compound & symmetry & system & theory & remark & result \\
\hline
Ru-Ir-Ni compound Ru$_{4}$Ir$_{4}$Ni & #139 & (110) surface plane, thickness t = 11.3 Å & SevenNet-l3i5 (machine-learned potential) & - & γ$_{surf}$ 2.72 J/m2 \\
GeSb$_{2}$Te$_{4}$ & #160 & iron at the germanium position, 1-in-4 replacement & HSE06 & doubtful: it includes the strain energy of another functional's geometry & substitution energy 0.39 eV \\
Ge$_{2}$O$_{3}$ & - & sulfur at the oxygen position in a sheet, 1-in-18 replacement & HSE06 & doubtful & electron affinity 1.92 eV \\
Ti5Te4 & I4/m & (101) surface, 6.9 Å film & HSE06 & - & WF 3.69 eV \\
scandium titanium tin nitride Sc$_{2}$Ti$_{2}$Sn$_{2}$N & #139 & - & MACE-MPA-0 (machine-learned potential) & - & Voigt–Reuss–Hill shear modulus 42.99 GPa; modulus of elasticity (Hill average) 106.5 GPa; elastic stiffness constant C$_{11}$ 133.3 GPa; elastic stiffness constant C$_{12}$ 54.37 GPa; elastic stiffness constant C$_{13}$ 24.48 GPa; elastic stiffness constant C$_{33}$ 138.5 GPa \\
MgSc2Sn & P4/mmm & neutral Sn vacancy, 32-atom cell, from the pure elements & HSE06 & doubtful: it includes the strain energy of another functional's geometry & energy of formation 3.80 eV \\
barium aluminum sulfide BaAl$_{2}$S$_{4}$ & #66 & - & OFR2 & - & conduction-band effective mass 0.69 m0 \\
Sr2Cu4AlGe3 & P-4m2 & neutral Ge vacancy (4-fold site), 30-atom cell & optPBE-vdW & - & density of states within about 0.4 eV of the Fermi energy 0.470 states/eV per atom \\
GeSi15 & R3 & neutral Si vacancy (site 6 of 7), 32-atom cell & PBEsol & doubtful: the cell isn't fully relaxed & density of states within about 0.4 eV of the Fermi energy 0.191 states/eV per atom \\
CrCoGe & P63/mmc & - & HSE06 & - & density of states within about 0.4 eV of the Fermi energy 0.480 states/eV per atom; spin polarization ratio near the Fermi energy -13.23 %; maximum local spin moment 3.365 μB \\
WIr3 & Pm-3m & - & HSEsol & - & theoretical band-gap energy 0.00 eV \\
V-Pd-Cu compound V$_{3}$PdCu & #107 & (110) surface plane, thickness t = 4.2 Å & HSE06 & - & theoretical band-gap energy 0.00 eV \\
Ga$_{2}$InTe$_{2}$Se & #8 & - & r²SCAN+D3(BJ) & - & Te–neighbour distance averaged over the 3 closest atoms 2.721 Å \\
HfZr2Se3Te3 & Cm & sheet, 2 layers & r²SCAN+D3(BJ) & - & density of states within about 0.2 eV of the Fermi energy 0.157 states/eV per atom \\
SnSTe & #109 & arsenic at the tellurium position, 1-in-8 replacement & PBEsol & - & density of states within about 0.4 eV of the Fermi energy 0.341 states/eV per atom \\
Y-Cu-Ga compound Y$_{3}$Cu$_{2}$Ga$_{9}$ & #12 & lead at the gallium position (6-fold site), 1-in-18 replacement & PBEsol & - & substitution energy 1.12 eV \\
Zn$_{2}$Cu$_{4}$Ge$_{2}$S$_{4}$TeSe$_{3}$ & #1 & - & PBEsol & - & ΔH$_{f}$ -0.37 eV/atom \\
Zr2InAl & P4/mmm & Zn substituting for Al, 1 in 8 & r2SCAN & - & substitution energy 0.51 eV \\
Au-Ag-In compound Au$_{7}$Ag$_{2}$In$_{2}$ & #12 & neutral vacancy on the gold sublattice (11-fold site), 33-atom supercell & r²SCAN+SOC & - & density of states within about 0.4 eV of the Fermi energy 0.305 states/eV per atom \\
Mg-In-Bi compound Mg$_{14}$InBi & #123 & neutral antisite bismuth on the magnesium sublattice (site 3 of 5), 32-atom supercell, elemental reference states & LDA & doubtful: it includes the strain energy of another functional's geometry & energy of formation 0.11 eV \\
copper bismuth oxide Cu$_{7}$BiO$_{12}$ & #204 & neutral vacancy on the copper sublattice (4-fold site), 40-atom supercell, elemental reference states & MACE-MPA-0 (machine-learned potential) & - & energy of formation 3.81 eV \\
Hf$_{4}$SnC$_{2}$Bi & #187 & aluminum at the tin position, 1-in-4 replacement & HSE06 & doubtful & substitution energy 0.17 eV \\
Y-Pd-Zn-Al compound Y$_{4}$PdZn$_{2}$Al & #166 & - & PBEsol & - & minimum optical phonon frequency ω$_{min}$ at the Γ point (imaginary modes negative) 66.54 cm⁻¹ \\
CoPd & P-6m2 & (11-20) surface, 5.3 Å film & PBEsol & - & magnetization M 1.09 μB per atom \\